Simulation summary

r2SCAN run on rhombohedral strontium manganese oxide Sr₃Mn₂O₆ (No. 167) finished: net spin moment = 0.18 μB per atom
PBE+U run on monoclinic intermetallic Gd₂V₂MoCr₄ (No. 14) finished: net spin moment = 1.12 μB per atom
PBEsol run on monoclinic intermetallic Co₂AgCu (No. 10), +1.5% equibiaxial strain in (001) finished: net spin moment = 0.83 μB per atom
PBEsol run on trigonal cadmium manganese telluride CdMnTe₂ (No. 156), 1.5 GPa finished: net spin moment = 1.25 μB per atom
WC run on L11 PtCo (R-3m) finished: net spin moment = 1.08 μB per atom; vs lab value: PtCo (L1_0, P4/mmm): saturation moment per atom = 0.95 μB (sample only partially ordered, neutron diffraction)
optB88-vdW run on rhombohedral intermetallic Mg₂LaNi₉ (No. 166), -1% equibiaxial strain in (0001) (remark: doubtful) finished: net spin moment = 0.12 μB per atom
WC run on L11 NiCu (R-3m) finished: net spin moment = 0.10 μB per atom
HSE06 run on tetragonal strontium lead ruthenium oxide Sr₂PbRuO₆ (No. 123) finished: net spin moment = 0.25 μB per atom